compound  symmetry  case  measured  method  remark  result
V4NbC5  I4/mmm  -  -  PBE  -  ρ 6.212 g/cc; mean nearest-neighbour distance 2.061 Å; lattice parameter along the a axis 3.005 Å; lattice parameter c 21.12 Å; mean bond length between the V site and its 6 nearest neighbours 2.113 Å
rhombohedral Mg5In  #155  -  -  PBEsol  -  ρ 2.928 g/cc; mean nearest-neighbour distance 3.149 Å; lattice parameter along the a axis 5.488 Å; lattice parameter c 15.41 Å; mean bond length between the In site and its 12 nearest neighbours 3.161 Å
orthorhombic SiC  #44  -  SiC (moissanite (hexagonal), P63mc): density 3.2 g/cm³  PBEsol  -  ρ 3.149 g/cc; mean nearest-neighbour distance 1.804 Å; lattice parameter along the a axis 2.882 Å; lattice constant b 3.099 Å; lattice parameter c 14.20 Å; mean bond length between the C site and its 4 nearest neighbours 1.814 Å
ZrWO5  I4mm  -  -  PBEsol  -  ρ 4.356 g/cc; mean nearest-neighbour distance 1.865 Å; lattice parameter along the a axis 5.283 Å; lattice parameter c 9.697 Å; mean bond length between the Zr site and its 5 nearest neighbours 2.016 Å
rhombohedral InSbTe3  #160  -  -  PBE+D3(BJ)  -  ρ 6.680 g/cc; mean nearest-neighbour distance 2.985 Å; lattice parameter along the a axis 4.276 Å; lattice parameter c 29.16 Å; mean bond length between the In site and its 6 nearest neighbours 3.010 Å
rhombohedral NiFe  #166  -  NiFe (tetrataenite, P4/mmm): density 8.275 g/cm³ (calculated from cell)  PBE  -  ρ 8.344 g/cc; mean nearest-neighbour distance 2.522 Å; lattice parameter along the a axis 2.522 Å; lattice parameter c 12.41 Å; minimum distance from Ni to any other atom 2.522 Å
gamma-CuCl  -  ε_biax = +0.75% in the (110) plane  unstrained CuCl (F-43m): density 4.19 g/cm³  PBE  -  ρ 4.092 g/cc; mean nearest-neighbour distance 2.350 Å; minimum first-shell coordination distance d_min of Cu 2.350 Å; longest Cu bond length in the first coordination shell 2.359 Å; strain perpendicular to the (110) plane -0.907 %
tetragonal GeTiO3  #99  -  -  PBE  -  ρ 4.224 g/cc; mean nearest-neighbour distance 1.914 Å; lattice parameter along the a axis 3.751 Å; lattice parameter c 4.708 Å; mean bond length between the Ge site and its 4 nearest neighbours 2.204 Å
cubic AlCNi3  #221  -  -  PBE  -  ρ 6.656 g/cc; mean nearest-neighbour distance 2.042 Å; lattice parameter along the a axis 3.772 Å; mean bond length between the Al site and its 12 nearest neighbours 2.667 Å
tetragonal SnZnO2  #99  -  -  r2SCAN+rVV10  -  ρ 5.382 g/cc; mean nearest-neighbour distance 2.045 Å; lattice parameter along the a axis 3.820 Å; lattice parameter c 4.569 Å; mean bond length between the Zn site and its 4 nearest neighbours 1.994 Å
cubic Ta2WOs  #225  -  -  PBE  -  ρ 18.50 g/cc; mean nearest-neighbour distance 2.779 Å; lattice parameter along the a axis 6.417 Å; mean bond length between the W site and its 8 nearest neighbours 2.779 Å
tetragonal Au3In3N2Bi2  #99  -  -  PBEsol  -  ρ 11.14 g/cc; mean nearest-neighbour distance 2.402 Å; lattice parameter along the a axis 4.366 Å; lattice parameter c 10.80 Å; mean bond length between the Au site and its 2 nearest neighbours 2.171 Å
monoclinic YScSi2O7  #15  C2-type order, 33% pairs of dissimilar atoms  -  PBEsol  -  ρ 3.721 g/cc; mean nearest-neighbour distance 1.729 Å; lattice parameter along the a axis 10.29 Å; lattice constant b 8.767 Å; lattice parameter c 6.688 Å; conventional unit-cell parameter β 116.7 deg
CrSb2  Pnnm  -  density 7.25 g/cm³ (loellingite, 80 K), a = 6.02 Å (γ oP6, on the paper's own axes)  PBEsol  not the ground state  ρ 7.665 g/cc; mean nearest-neighbour distance 2.655 Å; lattice parameter along the a axis 6.039 Å; lattice constant b 6.768 Å; lattice parameter c 3.133 Å; mean bond length between the Cr site and its 6 nearest neighbours 2.657 Å
4H-ZnS  P63mc  -  a = 3.814, c = 12.46 Å (4H); ZnS (wurtzite, P63mc): density 4088 kg/m³, or 4.088 g/cm³ (298 K)  PBEsol  -  ρ 4.216 g/cc; mean nearest-neighbour distance 2.318 Å; lattice parameter along the a axis 3.783 Å; lattice parameter c 12.39 Å; minimum distance from Zn to any other atom 2.317 Å
ThPd2Ge2  I4/mmm  -  -  r2SCAN  -  ρ 10.35 g/cc; mean nearest-neighbour distance 2.653 Å; lattice parameter along the a axis 4.323 Å; lattice parameter c 10.13 Å; mean bond length between the Pd site and its 4 nearest neighbours 2.524 Å
trigonal ordered HfS1.5Se0.5  #156  -  -  PBE+D3(BJ)  -  ρ 6.545 g/cc; mean nearest-neighbour distance 2.558 Å; lattice parameter along the a axis 3.631 Å; lattice parameter c 23.65 Å; mean bond length between the Hf site and its 6 nearest neighbours 2.569 Å
orthorhombic ordered In0.5Ga0.5As  #43  -  -  r2SCAN  -  ρ 5.446 g/cc; mean nearest-neighbour distance 2.508 Å
cubic PbO  #225  -  PbO (phase not stated): density 9.5 g/cm³ (given as relative density)  rev-vdW-DF2  -  ρ 10.40 g/cc; mean nearest-neighbour distance 2.612 Å; lattice parameter along the a axis 5.223 Å; minimum distance from Pb to any other atom 2.612 Å
orthorhombic SnCdSSe  #25  -  -  PBE  -  ρ 4.422 g/cc; mean nearest-neighbour distance 2.679 Å; lattice parameter along the a axis 4.344 Å; lattice constant b 4.598 Å; lattice parameter c 6.434 Å; mean bond length between the Sn site and its 4 nearest neighbours 2.864 Å
monoclinic FeMgO2  #12  -  -  PBEsol  not the ground state  ρ 4.922 g/cc; mean nearest-neighbour distance 2.079 Å; lattice parameter along the a axis 5.197 Å; lattice constant b 2.927 Å; lattice parameter c 5.218 Å; conventional unit-cell parameter β 107.6 deg
cubic CsSb2  #227  -  -  PBEsol  -  ρ 6.196 g/cc; mean nearest-neighbour distance 3.481 Å; lattice parameter along the a axis 9.311 Å; mean bond length between the Cs site and its 16 nearest neighbours 3.903 Å
trigonal Ni2PI  #156  -  -  PBEsol  -  ρ 6.026 g/cc; mean nearest-neighbour distance 2.233 Å; lattice parameter along the a axis 3.693 Å; lattice parameter c 6.423 Å; mean bond length between the I site and its 4 nearest neighbours 2.541 Å
trigonal GeVCSn  #156  -  -  PBEsol  not the ground state  ρ 5.966 g/cc; mean nearest-neighbour distance 2.124 Å; lattice parameter along the a axis 3.412 Å; lattice parameter c 7.020 Å; mean radius of the first coordination shell around the vanadium site 1.913 Å